{"compound": "BCl3 adsorbed on a clean amorphous InGaZnO4 surface", "system": "molecular adsorbate, areal density 0.86 nm⁻²", "method": "r2SCAN+rVV10", "remark": "partly dissociated, with a bond stretched by over 18%; one small patch, and a learned potential made the glass; at best metastable, as a reacted form is lower in r2SCAN+rVV10", "shortest Cl(adsorbate)-Zn(surface) bond length [Å]": 2.59, "shortest Cl(adsorbate)-Ga(surface) bond length [Å]": 2.38, "shortest B(adsorbate)-O(surface) bond length [Å]": 1.41, "maximum adsorption-induced B–Cl bond length change [Å]": 0.328}
{"compound": "bare W(110) surface", "system": "Mo(CO)6 adsorbed on a full inhibitor layer of hexanethiol (bound by HexSH → C6H13S* + ½ H2; 6.1 per nm²), surface cell area 1.48 nm²", "method": "r2SCAN+rVV10", "remark": "not checked against measurements", "molecular E_ads, negative for exothermic adsorption [eV]": -0.28}
{"compound": "amorphous SiO2 with 4.1 OH per nm²", "system": "reaction [C2H3O2]* + WF6 → F* + [C2H3O2]WF5 at a full inhibitor layer of acetic acid (bound by AcOH + OH* → C2H3O2* + H2O; 3.4 per nm²), 1.45 nm² cell, gas at 10 Pa", "method": "transition-state theory on optB88-vdW//r2SCAN+rVV10", "remark": "not checked against measurements; an unconfirmed saddle; one patch of a glass that a learned potential made; the slab has a lower form; with estimated vibrations", "Arrhenius parameter Ea for the rate constant from the adsorbed state at 400 °C [eV]": 1.35, "log10(k/s⁻¹) from the adsorbed state at 400 °C": 0.5, "common logarithm of the rate coefficient for the reverse process (per second) at 400 °C": -2.0, "log10 of the reactive sticking coefficient at 400 °C": -12.2}
{"compound": "a single Cu adatom at an A step (with a square microfacet), with Mg in every second site of its edge, of Cu(111)", "method": "transition-state theory on RPBE with r2SCAN+rVV10's prefactor", "remark": "the same calculation in r2SCAN+rVV10 missed its lab check on barriers; the adatom is metastable, as it's lower once it enters or rearranges the surface; the added element's arrangement is assumed", "step-edge diffusion hop rate per path along the lower side of the step at 25 °C [s⁻¹]": 1.5e+07, "step-edge diffusion hop rate per path along the lower side of the step at 100 °C [s⁻¹]": 1.8e+08, "step-edge diffusion hop rate per path along the lower side of the step at 250 °C [s⁻¹]": 2.9e+09, "step-edge diffusion hop rate per path along the lower side of the step at 400 °C [s⁻¹]": 1.4e+10}